DFT results

compound	symmetry	case	method	remark	result
monoclinic ZrO2	P21/c	Y on Zr's site next to interstitial F	r²SCAN	Y_Zr–F_i can rearrange into a lower defect	metastable trap level E_t − E_v (1-/2-) 0.93 eV
alpha-Al2O3	-	Cl(O)-Y(Al) complex	r²SCAN	the host may rearrange around Cl_O–Y_Al(-1)	metastable trap level E_t − E_v (0/1-) 7.18 eV
monoclinic HfO2	-	F(O)-S(O) complex	r²SCAN	a level of F_O–S_O may be missing	metastable trap level E_t − E_v (4+/3+) -0.08 eV; metastable trap level E_t − E_v (3+/2+) 1.38 eV; metastable trap level E_t − E_v (2+/1+) 0.68 eV; metastable trap level E_t − E_v (1+/0) 4.55 eV; metastable trap level E_t − E_v (0/1-) 4.53 eV
ordered Hf0.5Zr0.5O2	No. 7	F(O)-Ga(Hf) complex, alloy in an ordered configuration	r²SCAN	-	metastable trap level E_t − E_v (0/1-) 4.39 eV
beta-Si3N4	P63/m	Si on N's site next to Si on N's site	r²SCAN	Si_N–Si_N(-4) may not be converged; some electrons of Si_N–Si_N(-4) may be the host's own	metastable trap level E_t − E_v (3-/4-) 4.50 eV
InGaZnO4	P2/m	N on O's site next to a vacancy of Ga, an ordered alloy	HSE	the host may rearrange around N_O–v_Ga(+4); N_O–v_Ga(+4) may not be converged	metastable trap level E_t − E_v (4+/3+) 1.88 eV; metastable trap depth E_c − E_t (4+/3+) 1.10 eV
monoclinic Ga2O3	-	Cl(O)-S(O) complex	r²SCAN	-	metastable trap level E_t − E_v (4+/3+) -0.38 eV; metastable trap level E_t − E_v (3+/2+) 0.77 eV; metastable trap level E_t − E_v (2+/1+) 0.07 eV
GaN	-	Li(Ga)-Li(Ga) complex	HSE	-	metastable trap level E_t − E_v (2-/3-) 1.41 eV; metastable trap depth E_c − E_t (2-/3-) 1.79 eV